With r2SCAN+U, we obtain for Ti<sub>12</sub>Cu<sub>9</sub>Er<sub>2</sub>O<sub>36</sub> in P-3 (remark: 4f moments left out) a total magnetic moment per atom of 0.0 μ_B/atom.

With r2SCAN, we obtain for the RuCuO<sub>4</sub>(111) surface in Pnc2 a surface energy of 0.8 J/m2.

With Boltzmann equation in the hybrid HSE06, we obtain for W<sub>2</sub>CrAlO<sub>8</sub> in Cm (temperature: 300) a phonon ⟨Γ/ω⟩ at 300 K (HSE06, BTE) of 0.83 % and a relative weight of the Wigner coherence term in κ<sub>lat</sub> at 300 K (BTE with the HSE06 hybrid functional) of 1.17 %.

With a fit to the RPA's screening (on r2SCAN's bands), we obtain for Pb15TiO17 in Pmm2 a range-separation parameter of 1.24 Å⁻¹.

Calculations on MgSn2Bi2 in Cmc21 with r2SCAN yield a calculated energy band gap of 0.0 eV.

Calculations on dysprosium oxide telluride in I4/mmm with HSE06 (remark: without LO-TO splitting) yield a highest Γ-point phonon frequency of 526 cm-1.

With G0W0 from r2SCAN (with r2SCAN's spin-orbit coupling added), we obtain for ZnTlLiSe<sub>2</sub> in P3m1 a calculated E<sub>g</sub>^dir (G0W0+SOC) of 1.92 eV and a calculated minimum direct gap minus fundamental gap from G0W0 with spin-orbit coupling of 0.04 eV.

With DD-RSH-CAM with spin-orbit coupling, we obtain for β-dibarium titanate a calculated energy band gap of 7.2 eV.

Calculations on Al<sub>3</sub>Zr<sub>3</sub>N in Fd-3m with Boltzmann equation in the hybrid HSE06 yield a relative weight of the Wigner coherence term in κ<sub>lat</sub> at 300 K (BTE with the HSE06 hybrid functional) of 3.32 % and a phonon ⟨Γ/ω⟩ at 300 K (HSE06, BTE) of 0.52 %.

With HSE06, we obtain for terbium chromate(V) in I4<sub>1</sub>/amd (remark: 4f levels left out) a calculated min. direct gap of 2.33 eV and a calculated band gap including spin-orbit coupling of 2.01 eV.

Calculations on the CdAgSb(100) surface in F-43m with r2SCAN+rVV10 yield a surface energy of 0.6 J/m2.

With Boltzmann equation in the hybrid HSE06, with Ca's mass set to 7, we obtain for CaHfN2 in R-3m (temperature: 300, mass of: Ca, mass: 7.0) a ⟨κ<sub>l</sub>⟩ (300 K, BTE, HSE06, one element assigned a different mass) of 15.34 W/m-K, a κ<sub>L</sub> along the highest-κ<sub>L</sub> direction with one element's mass modified (BTE, HSE06, 300 K) of 17.36 W/m-K, a lattice thermal conductivity along the least conductive direction at 300 K (BTE, HSE06, atomic mass of one element changed) of 11.30 W/m-K, a lattice thermal conductivity anisotropy ratio κ<sub>max</sub>/κ<sub>min</sub> at 300 K (BTE, HSE06, one element's mass changed) of 1.54, an average isotopically pure lattice thermal conductivity at 300 K (BTE, HSE06, atomic mass of one element changed) of 15.53 W/m-K and an average fractional linewidth Γ/ω at T = 300 K from the HSE06 phonon BTE with a fictitious mass for one atomic species of 1.93 %.

Calculations on the ScB<sub>3</sub>O<sub>6</sub>(10-1) surface in C2 with r2SCAN+rVV10 yield a surface energy of 0.9 J/m2.

Calculations on Hf<sub>4</sub>CaN<sub>6</sub> in Cmcm with PBE0 yield a calculated min. direct gap of 2.29 eV, a calculated band gap including spin-orbit coupling of 2.29 eV, a theoretical density of 9.99 g cm⁻³ and an energy relative to competing phases of -3 meV/atom.

With r2SCAN+U, we obtain for cubic perovskite FeBaO<sub>3</sub> a shear modulus of 95 GPa and a Young's modulus E of 235 GPa.

Calculations on NbKSe<sub>2</sub> in P6<sub>3</sub>/mmc with Boltzmann equation in r2SCAN+rVV10 yield an off-diagonal fraction κ<sub>OD</sub>/κ<sub>L</sub> at 300 K (BTE, r2SCAN) of 1.69 %, a lattice thermal conductivity anisotropy ratio κ<sub>max</sub>/κ<sub>min</sub> at 300 K (BTE, r2SCAN) of 1.77, a minimum principal component of κ<sub>ph</sub>(300 K) from the BTE at the r²SCAN level of 5.40 W/m-K, an average frequency-normalised phonon linewidth at 300 K (Boltzmann transport, r2SCAN) of 0.76 % and an isotropic average of the lattice thermal conductivity tensor at 300 K (Boltzmann transport, r2SCAN meta-GGA) of 8.16 W/m-K.

Calculations on HoPdAl in Pnma with r2SCAN yield a Fermi velocity of 4.93 10⁵ m/s.

Calculations on BiPm<sub>6</sub>O<sub>12</sub> in R-3 with r2SCAN (remark: 4f moments left out) yield a maximum on-site magnetic moment of 0.17 Bohr magnetons, a saturation magnetic polarisation J<sub>s</sub> of 0.04 T, an absolute spin polarisation at the Fermi level of 100 % and an energy of the lowest non-ferromagnetic order relative to the ferromagnetic state of 15 meV per magnetic atom.

Calculations on full-Heusler SnCo<sub>2</sub>Sc with r2SCAN yield an α<sub>sol</sub> (flat surface) of 51 %, a T<sub>vis</sub> (daylight, 200 nm thick film) of 0.00 %, a −ε<sub>1</sub>/ε<sub>2</sub> at 555 nm of 0.00 and a R at 555 nm of 45 %.

With Meep, on r2SCAN, we obtain for B2 cobalt monoaluminide an ER of the wire-grid polarizer (WGP) at 193 nm of 29.0 dB and a wire-grid transmission for the passed polarisation at 193 nm of 28 %.

With r2SCAN, we obtain for In<sub>9</sub>Au<sub>4</sub>Nd<sub>11</sub> in Cmmm an imaginary part of the interband dielectric function averaged over 800–2500 nm of 34.5, a mean absorption cross section per unit volume of a small sphere in water at wavelengths from 700 to 1350 nm of 4.88 μm² per μm³ and a mean absorption cross section per unit volume of a small sphere in water at wavelengths from 400 to 700 nm of 14.2 μm² per μm³.

With PBEsol, we obtain for hcp cobalt metal in P6<sub>3</sub>/mmc a mean current spin polarization ⟨P⟩ (e-ph scattering only) of 85 %, a maximum current spin polarization in any direction (electron–phonon scattering only) of 89 %, an abs(mean current spin polarization), e–ph scattering only of 85 % and an intrinsic (phonon-limited) resistivity along the easy transport direction at 300 K of 2.36 uOhm cm.

Calculations on In<sub>4</sub>Sb<sub>2</sub>S<sub>9</sub> in P-3c1 (temperature: 300, bands: hse06, doping: 19) with r2SCAN's bands fitted to HSE06's (with spin-orbit coupling) yield a bandgap of the input band structure (HSE06 with spin-orbit coupling, negative if the bands overlap) of 1.42 eV.

Calculations on MgAg<sub>2</sub>SiSe<sub>4</sub> in I-4 with phonons at Γ and the response to a field (r2SCAN+rVV10) yield a DC dielectric constant specified in the AMSET settings of 8.5 and an effective polar phonon energy of 25 meV.